Simulation summary

HSE06 on r2SCAN geometries run on 4H-SiC (space group P6₃mc) in which P replaces 2.08% of the C atoms (1.0×10²¹ cm⁻³), neutral dopant in a periodic supercell, hexagonal site with 4 Si neighbors, undoped r2SCAN lattice parameters, 3m site symmetry, without SOC (remark: this method missed its lab check; another form is close in energy, and other methods may prefer it) finished: conductivity effective mass along c (pristine host, rigid-band model, same electron density) = 0.616 m0, rigid-band optical mass m*_opt perpendicular to c of the undoped crystal at matched electron density = 0.364 m0
RPBE run on Rh self-diffusion along the coincidence interface of Rh(111) with Si-terminated 3C-SiC(111), 4:3 lattice match, 30° rotation, strains of 0.7% and 0.7% in SiC (remark: the same calculation in r2SCAN missed its lab check; an idealized interface; may depend on the cell's width) finished: Rh vacancy migration energy along [-101] = 1.51 eV, Rh vacancy migration energy along [1-21] = 1.51 eV
HSE06 ΔSCF on r2SCAN+rVV10 geometries run on amorphous SiO2 with a surface OH density of 4.1 nm⁻², Zr atom (in ClZr; bonded to Cl, and to 3 O of the surface) of the adsorbed product of the step O-H* + (O)2ZrCl2* → (O)3ZrCl* + HCl (earlier: ZrCl4 binds at O-H and loses Cl as HCl, then the grafted group loses Cl as HCl to another O-H), surface concentration Γ = 0.69 nm⁻² (remark: not checked against measurements; one small patch, and a learned potential made the glass; the surface is metastable, as it has a lower form; the product may have lower forms; less sure for a transition metal in a compound) finished: Zr 3d5/2 chemical shift referenced to the zirconium atom bonded to 4 Cl in the free ZrCl4 molecule = -0.78 eV
GGA-PBEsol run on cation-codoped polar orthorhombic Hf0.5Zr0.5O2 containing La (12.5% of cation sites) and Nb (12.5% of cation sites), 0 GPa, Hf12Zr12La4Nb4O64 quasirandom supercell, single configuration, single domain, 1-axis on the long axis, 3-axis on the polarization vector as defined from cubic fluorite (remark: not checked against measurements; linear only in small strains) finished: elastic constant C11 = 210 GPa, elastic constant C22 = 331 GPa, elastic constant C33 = 264 GPa, elastic constant C23 = 101 GPa, elastic constant C13 = 37 GPa, elastic constant C12 = 89 GPa
r2SCAN+rVV10 run on adsorbate-free InP(110), etch step *InF + F2(g) → *InF-F + F (on 1 P) (F2 splitting its F-F bond; once the site has reacted with 1 F2), lateral cell area of 1.47 nm² finished: zero-point energy contribution to the adsorption energy prior to reaction = 0.02 eV, ΔE_ZPE for the reaction, from isolated reactants to product = 0.04 eV
LAK on r2SCAN geometries run on amorphous 4:1:1 indium-gallium-zinc oxide, O atom (bonded to 3 In; 3.55 Å from the defect) at an O vacancy (charge 0; the missing O was bonded to 3 In and 1 Zn; nearest metals In at 1.9 Å, In at 2.0 Å, In at 2.4 Å, Zn at 2.7 Å and Ga at 3.6 Å) (remark: such values missed their lab check; a learned potential made the glass; it may ionize in a larger cell; the sign means little, as η is near 1) finished: C_Q (e²qQ/h) of ¹⁷O = 4.52 MHz
r²SCAN run on am-In2O3, H atom (neighbours In at 1.84 Å (which has 6 O), In at 1.97 Å (5 O), In at 2.18 Å (5 O); nearest O at 2.38 and 2.40 Å) at an O vacancy holding two H (charge 0; as two H on metals; the missing O was bonded to 4 In; nearest metals In at 2.0 Å, In at 2.2 Å, In at 2.3 Å, In at 2.6 Å and In at 3.7 Å) (remark: such values missed their lab check, which had only other elements; a learned potential made the glass) finished: nuclear quadrupole coupling constant C_Q of ²H = 0.047 MHz, quadrupolar asymmetry parameter ηQ = 0.83
r²SCAN run on amorphous InGaZnO4 of low density (4.75 g/cm³), In atom (bonded to 5 O; 2.58 Å from the defect) at interstitial H (charge +1; as a hydroxyl; nearest metals In at 2.6 Å, In at 2.6 Å, Zn at 2.8 Å, In at 2.8 Å and Zn at 3.0 Å) (remark: not checked against measurements; a learned potential made the glass; without the cell's charged background, about 0.2 eV higher per unit of positive charge; with the core hole its sign may differ) finished: initial-state contribution to the In 1s binding energy shift from the average over In atoms in the defect-free film = -0.12 eV, initial-state indium 1s core-electron binding energy minus that of the same atom without the defect = -0.14 eV